Relaxed structures from a DFT study of In on Zn's site at the Zn core of the 30° Shockley partial in ZnSe (F-43m)

They can include metastable forms and reference structures, such as a clean host or a free molecule. Learned potentials proposed many of the starting structures, and made any amorphous part.

The defect in the dipole's cell (InSe288Zn287, charge -1), relaxed in r2SCAN:
576
Lattice="21.4935 -19.6491 0.9503 20.2659 19.6491 -1.1305 0 0 16.0278" pbc="T T T"
Se 11.008 9.371 -0.537
Zn 27.249 10.256 -0.497
Se 27.238 12.687 -0.472
Se 15.692 6.112 -0.374
Zn 24.972 6.968 -0.38
Se 17.989 9.382 -0.372
Se 24.943 9.41 -0.41
Zn 13.33 10.177 -0.438
Zn 20.304 10.207 -0.363
Se 13.354 12.651 -0.44
Se 20.314 12.66 -0.35
Zn 15.687 13.447 -0.358
Zn 22.631 13.498 -0.377
Se 22.672 6.131 -0.33
Zn 18.004 6.924 -0.335
Se 22.665 15.946 -0.317
Zn 18.071 16.755 -0.276
Se 20.444 2.856 -0.235
Zn 22.735 3.682 -0.247
Se 25.249 -0.419 -0.067
Zn 20.614 0.409 -0.08
Zn 27.493 0.496 -0.091
Zn 13.695 0.391 -0.031
Se 16.166 -3.682 0.146
Zn 18.452 -2.861 0.084
Zn 25.427 -2.879 0.121
Se 30.207 -3.647 0.228
Se 13.923 -6.947 0.33
Zn 30.19 -6.141 0.318
Zn 11.545 -2.86 0.289
In 32.571 4.04 0.446
Zn 9.288 -6.137 0.548
Zn 32.562 -2.887 0.546
Se 9.27 -3.721 0.617
Se 37.234 -3.743 0.667
Zn 4.724 -2.851 0.751
Se 32.758 -0.407 0.766
Se 39.693 -0.434 0.792
Zn 37.412 0.413 0.833
Se 4.807 -0.402 0.854
Zn 2.541 0.427 0.947
Zn 9.39 0.281 1.049
Se 37.599 2.858 1.033
Zn 5.126 3.674 1.188
Se 9.82 2.763 1.365
Se 33.119 6.54 1.408
Zn 7.521 6.893 1.398
Zn 30.69 0.466 1.521
Se 12.168 6.044 1.538
Zn 28.419 7.023 1.502
Se 28.412 9.454 1.498
Zn 26.088 13.512 1.543
Zn 12.175 3.535 1.592
Se 26.136 6.148 1.622
Zn 14.481 6.882 1.617
Se 14.494 9.359 1.574
Se 21.47 9.393 1.637
Zn 16.815 10.176 1.63
Zn 23.78 10.225 1.599
Se 16.842 12.638 1.643
Se 23.776 12.669 1.616
Se 16.958 2.851 1.729
Zn 26.203 3.704 1.666
Se 19.19 6.121 1.674
Zn 21.496 6.943 1.669
Zn 19.163 13.474 1.658
Se 19.211 15.931 1.72
Zn 21.538 16.775 1.699
Se 23.915 2.859 1.757
Zn 19.255 3.667 1.755
Se 28.597 -0.535 1.934
Se 21.788 -0.416 1.939
Zn 17.149 0.401 1.919
Zn 24.069 0.415 1.922
Se 30.483 2.752 1.874
Se 14.882 -0.421 1.974
Se 24.258 -16.768 2.098
Zn 19.645 -15.952 2.118
Se 19.634 -3.67 2.098
Se 26.597 -3.731 2.147
Zn 14.974 -2.864 2.139
Zn 21.933 -2.866 2.086
Se 19.707 -13.498 2.2
Se 26.664 -13.505 2.221
Zn 22.026 -12.681 2.182
Se 22.04 -10.224 2.208
Zn 24.359 -9.426 2.225
Zn 17.449 -9.349 2.246
Se 24.339 -6.967 2.191
Se 17.401 -6.913 2.229
Zn 26.658 -6.191 2.235
Zn 19.704 -6.116 2.18
Zn 28.919 -2.974 2.187
Zn 15.196 -12.567 2.314
Se 29.021 -10.267 2.316
Se 15.148 -10.136 2.328
Se 31.353 -6.96 2.346
Zn 12.749 -6.126 2.338
Se 12.704 -3.707 2.287
Zn 31.34 -9.448 2.401
Zn 10.457 -9.366 2.497
Se 10.441 -6.941 2.538
Zn 33.686 -6.174 2.504
Se 33.725 -3.696 2.556
Zn 36.068 -2.876 2.648
Zn 8.133 -2.818 2.631
Se 5.829 -3.708 2.737
Se 36.191 -0.407 2.809
Zn 40.856 0.416 2.804
Zn 33.969 0.6 2.783
Se 1.378 -0.416 2.941
Zn 6.015 0.37 2.863
Se 34.02 3.02 2.921
Se 8.226 -0.458 2.979
Zn 36.358 3.707 3
Se 6.267 2.843 3.192
Zn 8.667 3.503 3.382
Se 8.675 6.032 3.406
Zn 31.87 7.115 3.402
Se 29.571 6.223 3.512
Zn 10.991 6.874 3.518
Se 11.006 9.365 3.467
Zn 27.243 10.264 3.508
Se 27.237 12.693 3.535
Se 13.437 2.801 3.634
Se 15.691 6.104 3.63
Zn 24.963 6.966 3.623
Se 17.992 9.378 3.635
Se 24.941 9.409 3.596
Zn 13.328 10.18 3.565
Zn 20.306 10.205 3.641
Se 13.353 12.657 3.561
Zn 15.682 13.47 3.634
Zn 22.635 13.497 3.628
Zn 15.73 3.638 3.706
Zn 29.395 3.812 3.724
Se 22.666 6.128 3.678
Zn 18.004 6.919 3.67
Se 20.317 12.659 3.655
Se 22.668 15.945 3.691
Zn 18.067 16.765 3.724
Se 20.442 2.853 3.771
Se 27.197 2.862 3.773
Zn 22.733 3.681 3.751
Se 11.444 -0.504 3.859
Se 18.326 -0.415 3.941
Zn 20.608 0.405 3.928
Zn 27.478 0.439 3.915
Se 25.223 -0.445 3.952
Zn 13.653 0.327 3.981
Se 20.778 -16.78 4.11
Zn 23.109 -15.951 4.103
Se 23.108 -3.695 4.106
Zn 18.444 -2.862 4.093
Zn 25.417 -2.897 4.131
Se 23.176 -13.492 4.184
Zn 18.574 -12.669 4.217
Zn 25.508 -12.689 4.218
Se 18.576 -10.216 4.245
Se 25.531 -10.221 4.235
Zn 20.886 -9.405 4.215
Se 20.862 -6.951 4.188
Zn 23.172 -6.151 4.189
Zn 16.211 -6.118 4.235
Se 16.155 -3.678 4.153
Se 30.199 -3.636 4.234
Se 16.268 -13.49 4.288
Zn 13.935 -9.38 4.341
Zn 27.861 -9.43 4.303
Se 27.865 -6.952 4.255
Se 13.913 -6.945 4.338
Zn 30.189 -6.132 4.331
Zn 11.563 -2.837 4.329
Se 11.595 -10.115 4.522
Zn 32.549 -2.869 4.543
Zn 9.284 -6.119 4.563
Se 9.27 -3.71 4.616
Se 37.222 -3.713 4.643
Zn 4.726 -2.853 4.761
Se 32.748 -0.369 4.768
Se 39.672 -0.423 4.79
Zn 37.39 0.429 4.819
Se 4.806 -0.404 4.875
Zn 2.541 0.425 4.956
Se 37.546 2.876 4.987
Zn 33.09 3.794 5.043
Zn 5.114 3.679 5.179
Se 33.059 6.216 5.314
Zn 30.728 0.723 5.375
Se 9.903 2.77 5.437
Zn 7.515 6.907 5.374
Se 12.188 6.089 5.542
Zn 28.402 7.042 5.508
Se 28.394 9.467 5.512
Se 30.765 3.072 5.593
Zn 12.21 3.606 5.589
Se 26.118 6.162 5.639
Zn 14.504 6.902 5.62
Se 14.503 9.374 5.576
Se 21.471 9.393 5.644
Zn 16.821 10.19 5.63
Zn 23.78 10.229 5.604
Se 16.841 12.653 5.636
Se 23.781 12.674 5.623
Zn 26.094 13.518 5.552
Se 16.952 2.851 5.734
Se 19.188 6.119 5.682
Zn 21.493 6.942 5.679
Zn 19.164 13.478 5.659
Se 19.207 15.934 5.717
Zn 21.534 16.777 5.702
Zn 10.278 0.281 5.77
Se 23.841 2.845 5.799
Zn 19.25 3.665 5.761
Zn 26.087 3.726 5.756
Se 28.716 -0.4 5.945
Zn 17.148 0.402 5.933
Zn 24.055 0.403 5.936
Se 14.883 -0.426 5.992
Se 21.775 -0.429 5.95
Se 24.252 -16.769 6.101
Zn 19.611 -15.95 6.102
Se 19.623 -3.688 6.104
Zn 21.921 -2.878 6.094
Se 19.709 -13.497 6.212
Se 26.66 -13.501 6.223
Zn 22.03 -12.678 6.193
Se 22.047 -10.219 6.218
Zn 17.41 -9.394 6.249
Zn 24.368 -9.413 6.235
Se 17.381 -6.95 6.233
Se 24.358 -6.948 6.201
Zn 26.678 -6.152 6.245
Zn 19.685 -6.137 6.186
Se 26.641 -3.678 6.155
Zn 14.982 -2.865 6.16
Zn 28.963 -2.884 6.191
Zn 15.112 -12.64 6.285
Se 29.021 -10.257 6.315
Se 15.098 -10.205 6.332
Se 12.715 -3.721 6.308
Zn 31.343 -9.449 6.406
Se 31.355 -6.96 6.353
Zn 12.751 -6.141 6.356
Zn 10.435 -9.341 6.535
Zn 33.686 -6.167 6.504
Se 33.725 -3.685 6.549
Se 10.434 -6.927 6.559
Se 5.844 -3.697 6.746
Zn 8.164 -2.851 6.652
Zn 36.082 -2.894 6.65
Se 36.222 -0.43 6.816
Zn 40.845 0.419 6.802
Zn 33.975 0.48 6.805
Se 1.366 -0.413 6.944
Se 8.216 -0.431 6.905
Zn 5.983 0.444 6.87
Zn 36.47 3.712 7.024
Se 34.143 2.905 7.075
Se 6.283 2.885 7.185
Zn 31.904 7.028 7.331
Zn 8.678 3.622 7.367
Se 8.67 6.103 7.399
Se 29.576 6.255 7.508
Zn 11.004 6.884 7.531
Se 11.011 9.373 7.475
Zn 27.234 10.266 7.527
Se 27.232 12.696 7.549
Se 13.447 2.831 7.641
Zn 29.544 3.848 7.574
Se 15.693 6.111 7.64
Zn 24.955 6.98 7.643
Se 17.991 9.381 7.637
Se 24.932 9.418 7.611
Zn 13.333 10.181 7.57
Zn 20.306 10.206 7.647
Se 13.356 12.656 7.56
Zn 15.686 13.462 7.64
Zn 22.633 13.497 7.633
Se 27.323 2.896 7.728
Zn 15.75 3.649 7.721
Se 22.66 6.133 7.692
Zn 18.005 6.923 7.678
Se 20.315 12.66 7.658
Se 22.667 15.945 7.691
Zn 18.074 16.758 7.73
Se 20.418 2.849 7.791
Zn 22.697 3.687 7.792
Se 11.452 -0.459 7.941
Se 18.327 -0.423 7.95
Zn 20.606 0.402 7.94
Zn 27.498 0.469 7.925
Se 25.25 -0.424 7.955
Zn 13.695 0.391 7.984
Se 20.762 -16.776 8.095
Zn 23.1 -15.951 8.103
Se 23.119 -3.685 8.11
Zn 18.446 -2.87 8.101
Zn 25.429 -2.881 8.137
Se 23.178 -13.492 8.193
Zn 18.558 -12.67 8.218
Zn 25.513 -12.691 8.228
Se 18.565 -10.219 8.25
Se 25.533 -10.221 8.243
Zn 20.879 -9.405 8.219
Se 20.861 -6.95 8.193
Zn 16.211 -6.136 8.241
Zn 23.172 -6.143 8.194
Se 16.16 -3.695 8.163
Se 30.202 -3.63 8.239
Se 16.242 -13.492 8.28
Zn 27.865 -9.436 8.312
Se 13.915 -6.968 8.348
Se 27.867 -6.952 8.263
Zn 30.188 -6.131 8.335
Zn 11.544 -2.86 8.308
Zn 13.938 -9.399 8.352
Se 11.618 -10.193 8.495
Zn 9.282 -6.128 8.583
Se 9.267 -3.714 8.641
Se 37.23 -3.723 8.648
Zn 32.554 -2.904 8.557
Zn 4.725 -2.852 8.763
Se 32.763 -0.411 8.799
Se 39.689 -0.431 8.798
Zn 37.409 0.413 8.835
Se 4.808 -0.403 8.864
Zn 2.543 0.426 8.953
Se 37.59 2.86 9.011
Zn 9.389 0.282 9.063
Zn 33.089 3.796 9.112
Zn 5.13 3.676 9.195
Se 33.063 6.209 9.307
Zn 30.75 0.675 9.42
Se 9.82 2.763 9.378
Zn 7.522 6.894 9.411
Se 30.77 3.036 9.516
Zn 28.415 7.036 9.533
Se 28.404 9.46 9.517
Zn 12.175 3.534 9.605
Se 12.168 6.043 9.55
Se 26.131 6.16 9.641
Zn 14.481 6.882 9.629
Se 14.494 9.359 9.583
Zn 16.815 10.175 9.636
Zn 23.771 10.23 9.62
Se 16.841 12.637 9.64
Se 23.769 12.672 9.633
Zn 26.081 13.515 9.564
Se 16.952 2.848 9.749
Zn 26.162 3.723 9.731
Se 19.186 6.121 9.693
Zn 21.49 6.946 9.693
Se 21.464 9.395 9.655
Zn 19.163 13.47 9.666
Se 19.214 15.926 9.723
Zn 21.542 16.772 9.709
Se 23.895 2.856 9.789
Zn 19.246 3.667 9.784
Zn 17.145 0.397 9.935
Zn 24.069 0.413 9.943
Se 14.879 -0.428 9.989
Se 21.788 -0.422 9.956
Se 28.716 -0.411 9.955
Se 24.264 -16.769 10.093
Zn 19.645 -15.949 10.112
Se 19.629 -3.686 10.113
Zn 21.928 -2.873 10.101
Se 19.701 -13.497 10.213
Se 26.665 -13.504 10.234
Zn 22.024 -12.677 10.197
Se 22.042 -10.218 10.222
Zn 24.363 -9.411 10.239
Se 17.383 -6.952 10.243
Se 24.355 -6.947 10.205
Zn 26.676 -6.152 10.25
Zn 19.687 -6.136 10.194
Se 26.641 -3.678 10.161
Zn 14.971 -2.872 10.155
Zn 28.965 -2.896 10.204
Zn 15.12 -12.653 10.305
Se 29.022 -10.265 10.329
Se 15.101 -10.217 10.344
Zn 17.41 -9.397 10.261
Se 12.702 -3.718 10.303
Zn 31.34 -9.45 10.413
Se 31.354 -6.962 10.357
Zn 12.746 -6.139 10.355
Zn 10.46 -9.391 10.519
Zn 33.692 -6.192 10.51
Se 10.442 -6.964 10.557
Se 33.739 -3.716 10.554
Zn 8.127 -2.81 10.65
Zn 36.091 -2.91 10.659
Se 5.825 -3.705 10.754
Se 36.247 -0.448 10.83
Zn 40.868 0.411 10.808
Zn 34.004 0.457 10.818
Se 1.388 -0.42 10.949
Zn 6.011 0.372 10.876
Se 8.223 -0.452 10.995
Zn 36.496 3.704 11.039
Se 34.176 2.88 11.068
Se 6.264 2.844 11.203
Zn 8.665 3.501 11.394
Se 8.675 6.03 11.418
Zn 31.923 7.002 11.361
Zn 29.571 3.805 11.546
Se 29.595 6.22 11.514
Zn 10.99 6.87 11.53
Se 11.005 9.36 11.478
Zn 27.239 10.26 11.534
Se 13.433 2.799 11.65
Se 15.688 6.105 11.644
Se 17.986 9.38 11.648
Se 24.937 9.412 11.615
Zn 13.327 10.171 11.578
Se 13.353 12.645 11.574
Se 27.233 12.69 11.552
Zn 15.688 13.439 11.643
Zn 22.628 13.498 11.646
Se 27.34 2.884 11.727
Zn 15.724 3.638 11.724
Se 22.669 6.131 11.697
Zn 17.999 6.921 11.686
Zn 24.966 6.971 11.652
Zn 20.3 10.207 11.658
Se 20.311 12.66 11.67
Se 22.663 15.945 11.706
Zn 18.082 16.748 11.737
Se 20.447 2.855 11.795
Zn 22.739 3.684 11.793
Se 11.441 -0.507 11.871
Zn 20.608 0.406 11.943
Zn 27.504 0.459 11.944
Se 18.326 -0.418 11.955
Se 25.253 -0.427 11.961
Zn 13.651 0.325 11.995
Se 20.81 -16.784 12.087
Zn 23.133 -15.95 12.1
Se 23.121 -3.685 12.117
Zn 18.443 -2.867 12.106
Zn 25.43 -2.883 12.146
Se 23.179 -13.49 12.195
Zn 18.561 -12.674 12.23
Zn 25.51 -12.686 12.23
Se 25.531 -10.218 12.247
Zn 20.88 -9.405 12.227
Se 20.862 -6.95 12.2
Zn 16.208 -6.131 12.248
Zn 23.173 -6.144 12.201
Se 16.154 -3.689 12.166
Se 30.198 -3.646 12.25
Se 16.246 -13.501 12.298
Se 18.567 -10.222 12.259
Zn 27.861 -9.429 12.314
Se 27.862 -6.95 12.268
Zn 30.185 -6.141 12.342
Zn 11.56 -2.84 12.341
Zn 13.94 -9.4 12.362
Se 13.913 -6.967 12.351
Se 11.627 -10.214 12.5
Zn 9.279 -6.12 12.571
Se 37.243 -3.751 12.647
Se 9.266 -3.712 12.628
Zn 32.56 -2.952 12.557
Zn 4.721 -2.852 12.777
Se 32.756 -0.474 12.765
Se 39.712 -0.443 12.801
Se 4.807 -0.403 12.89
Zn 37.431 0.399 12.854
Zn 2.541 0.425 12.97
Se 37.686 2.847 12.977
Zn 33.134 3.73 13.135
Zn 5.114 3.678 13.193
Se 33.063 6.172 13.348
Zn 30.747 0.63 13.378
Zn 7.515 6.904 13.387
Se 9.898 2.768 13.451
Se 30.798 2.978 13.483
Zn 28.433 7.01 13.548
Se 28.411 9.444 13.516
Zn 12.205 3.604 13.604
Se 12.185 6.086 13.557
Se 26.143 6.149 13.645
Zn 14.5 6.9 13.635
Se 14.499 9.372 13.593
Zn 16.819 10.185 13.648
Zn 23.778 10.231 13.624
Se 23.777 12.675 13.639
Zn 26.092 13.517 13.567
Se 16.952 2.852 13.748
Se 19.187 6.122 13.697
Zn 21.493 6.946 13.696
Se 21.468 9.396 13.66
Se 16.838 12.646 13.659
Zn 19.16 13.473 13.678
Se 19.207 15.928 13.74
Zn 21.533 16.775 13.721
Zn 10.274 0.28 13.781
Se 23.929 2.86 13.797
Zn 19.25 3.668 13.779
Zn 26.215 3.708 13.766
Zn 17.149 0.403 13.945
Zn 24.068 0.416 13.946
Se 14.883 -0.426 14.004
Se 21.788 -0.419 13.958
Se 28.712 -0.424 13.967
Se 24.252 -16.769 14.114
Zn 19.712 -15.946 14.1
Se 19.628 -3.684 14.116
Zn 21.927 -2.871 14.105
Se 19.716 -13.494 14.22
Se 26.66 -13.503 14.234
Zn 22.034 -12.673 14.204
Se 22.049 -10.215 14.228
Zn 24.369 -9.412 14.247
Se 17.383 -6.952 14.247
Se 24.356 -6.948 14.213
Zn 19.686 -6.134 14.199
Se 26.638 -3.684 14.17
Zn 14.982 -2.866 14.17
Zn 28.963 -2.902 14.217
Zn 15.106 -12.664 14.322
Se 29.019 -10.262 14.326
Zn 17.409 -9.398 14.27
Zn 26.676 -6.156 14.262
Se 12.715 -3.724 14.316
Se 15.101 -10.222 14.354
Zn 31.342 -9.457 14.418
Se 31.355 -6.97 14.362
Zn 12.751 -6.144 14.364
Zn 10.45 -9.368 14.499
Se 10.44 -6.948 14.547
Zn 33.688 -6.189 14.525
Se 33.739 -3.716 14.577
Zn 36.116 -2.967 14.667
Zn 8.161 -2.851 14.665
Zn 34.043 0.329 14.74
Se 5.841 -3.697 14.761
Se 36.301 -0.524 14.835
Zn 40.856 0.415 14.824
Se 8.214 -0.432 14.92
Zn 5.981 0.444 14.886
Se 34.428 2.687 14.879
Se 1.376 -0.416 14.962
Zn 36.621 3.697 15.003
Se 6.277 2.885 15.203
Zn 8.674 3.62 15.382
Se 8.668 6.101 15.414
Zn 31.916 7.094 15.394
Se 29.61 6.223 15.538
Zn 11.002 6.882 15.546
Se 13.446 2.831 15.654
Se 27.457 2.92 15.73
Zn 15.749 3.65 15.734
Zn 29.846 3.782 15.693
Se 11.452 -0.46 15.951
Se 18.334 -0.414 15.96
Se 20.783 -16.78 16.13
Zn 23.113 -15.953 16.126
Se 23.117 -3.682 16.122
Se 23.18 -13.493 16.204
Zn 18.563 -12.669 16.232
Zn 25.514 -12.693 16.24
Zn 20.886 -9.402 16.231
Se 20.863 -6.946 16.205
Zn 23.173 -6.141 16.206
Se 16.256 -13.503 16.307
Se 18.576 -10.215 16.264
Se 25.533 -10.226 16.255
Zn 27.866 -9.443 16.324
Se 27.866 -6.962 16.275
Zn 16.219 -6.121 16.253
Zn 13.95 -9.378 16.366
Se 11.62 -10.133 16.486
